## Al3PdZr2 (R-3m)
LDA results
density of electronic states g(E) within roughly 0.2 eV on either side of the Fermi level: 1.008 states/eV per atom

## CdNiRhSc (F-43m)
PBEsol results
density of electronic states g(E) within roughly 0.2 eV on either side of the Fermi level: 0.588 states/eV per atom
average Fermi velocity: 3.483 10⁵ m/s

## ordered Hf0.5Ti0.5Au (P4mm)
optPBE-vdW results
density of electronic states g(E) within roughly 0.2 eV on either side of the Fermi level: 0.535 states/eV per atom
average Fermi velocity: 4.291 10⁵ m/s

## CuIr2Y2 (Immm), at the lattice parameters of Y2Ir2Ag
N12 results
density of electronic states g(E) within roughly 0.2 eV on either side of the Fermi level: 0.538 states/eV per atom

## fluorite-type CoSi2 (Fm-3m), +2% isotropic strain within the (001) plane
PBEsol results
density of electronic states g(E) within roughly 0.2 eV on either side of the Fermi level: 0.353 states/eV per atom
average Fermi velocity: 7.249 10⁵ m/s
unscreened plasma energy averaged over polarisation directions: 6.332 eV
bare in-plane plasma frequency ωp,ab: 6.437 eV
ωp ∥ c: 6.116 eV
orientation-averaged ρλ product: 9.367 10⁻¹⁶ Ω m²
lab value: unstrained CoSi2 (Fm-3m): plasma energy 5.8 eV (optical)

## W4V (R-3m)
r2SCAN+SOC results
density of electronic states g(E) within roughly 0.2 eV on either side of the Fermi level: 0.388 states/eV per atom

## NiGe3Se2Te2 (Cm), at the lattice parameters of SnGe3Se2Te2
LDA results
density of electronic states g(E) within roughly 0.2 eV on either side of the Fermi level: 0.653 states/eV per atom

## CrB-type YSi, under biaxial strain of +3% in the (100) plane, other dimensions fixed
PBEsol results
density of electronic states g(E) within roughly 0.2 eV on either side of the Fermi level: 0.579 states/eV per atom
average Fermi velocity: 4.109 10⁵ m/s
strain energy: 25.32 meV per atom
direction-averaged in-plane stress σip (positive for tension): 5.924 GPa

## PtCuO3 (R-3)
vdW-DF2 results
density of electronic states g(E) within roughly 0.2 eV on either side of the Fermi level: 0.786 states/eV per atom

## GaBa (Imma)
WC results
density of electronic states g(E) within roughly 0.2 eV on either side of the Fermi level: 0.705 states/eV per atom
average Fermi velocity: 4.032 10⁵ m/s

## MnTi4 (I4/m), at the lattice parameters of Ti4Mo
r2SCAN results
density of electronic states g(E) within roughly 0.2 eV on either side of the Fermi level: 1.373 states/eV per atom

## Pd2VTa (P4mm)
rev-vdW-DF2 results
density of electronic states g(E) within roughly 0.2 eV on either side of the Fermi level: 0.913 states/eV per atom
average Fermi velocity: 2.801 10⁵ m/s

## Ta2W5Nb (I4/mmm), at the lattice parameters of NbW5Mo2
rMS-RPBEl results
density of electronic states g(E) within roughly 0.2 eV on either side of the Fermi level: 0.446 states/eV per atom

## Ti2W2Si3Ge (Pm)
WC results
density of electronic states g(E) within roughly 0.2 eV on either side of the Fermi level: 0.484 states/eV per atom

## Ca3GaO (Pm-3m), -1.6% biaxial strain in the (001) plane
HSE06 results
density of electronic states g(E) within roughly 0.2 eV on either side of the Fermi level: 0.495 states/eV per atom

## kotulskite (PdTe) (P63/mmc)
rev-vdW-DF2 results
density of electronic states g(E) within roughly 0.2 eV on either side of the Fermi level: 0.542 states/eV per atom
average Fermi velocity: 5.593 10⁵ m/s

## Ni5Ge (C2/m)
LDA results
density of electronic states g(E) within roughly 0.2 eV on either side of the Fermi level: 1.406 states/eV per atom
spin polarisation in the vicinity of the Fermi level: -13.20 %
max. atomic spin moment ms: 0.107 μ_B

## FeV2 (P-3m1), under 7.5 GPa pressure
r2SCAN-L results
density of electronic states g(E) within roughly 0.2 eV on either side of the Fermi level: 0.511 states/eV per atom

## CrB-type TaB
r2SCAN-L results
density of electronic states g(E) within roughly 0.2 eV on either side of the Fermi level: 0.213 states/eV per atom
average Fermi velocity: 6.383 10⁵ m/s

## ZnZrY2 (P4mm)
HSE06 results
density of electronic states g(E) within roughly 0.2 eV on either side of the Fermi level: 1.090 states/eV per atom
average Fermi velocity: 2.210 10⁵ m/s

## MoAs2 (C2/m), under 20 GPa pressure
r2SCAN results
density of electronic states g(E) within roughly 0.2 eV on either side of the Fermi level: 0.247 states/eV per atom
G_VRH: 125.0 GPa
E_VRH: 319.3 GPa
polycrystalline Poisson's ratio ν (Hill average): 0.277
polycrystalline longitudinal sound velocity: 6.747 km s⁻¹
isotropic aggregate VS: 3.747 km s⁻¹

## L10 PtZn
PBEsol results
density of electronic states g(E) within roughly 0.2 eV on either side of the Fermi level: 0.222 states/eV per atom
average Fermi velocity: 10.98 10⁵ m/s

## CrY2N (R-3m), +3% isotropic strain within the (0001) plane
HSE06 results
density of electronic states g(E) within roughly 0.2 eV on either side of the Fermi level: 0.282 states/eV per atom
spin polarisation in the vicinity of the Fermi level: 8.27 %
max. atomic spin moment ms: 4.394 μ_B
strain energy: 21.07 meV per atom
direction-averaged in-plane stress σip (positive for tension): 5.289 GPa

## SnSi2 (Imma), under 2 GPa pressure
mBEEF results
density of electronic states g(E) within roughly 0.2 eV on either side of the Fermi level: 0.073 states/eV per atom